First-principles data

crystal; space group; functional; remark; result
tetragonal Li2MgSnTe4; #82; r2SCAN meta-GGA; doubtful; electron effective mass m* 0.61 m₀
triclinic Y2TaNbO8; #2; r2SCAN meta-GGA; -; electron effective mass m* 3.61 m₀
hexagonal Fe3SnSe2; #194; rVV10; -; lowest zone-center optical phonon frequency (negative if imaginary) 20.84 cm⁻¹
Ta5Au3; P4/mmm; DFT (PBEsol); -; bulk modulus K 216 GPa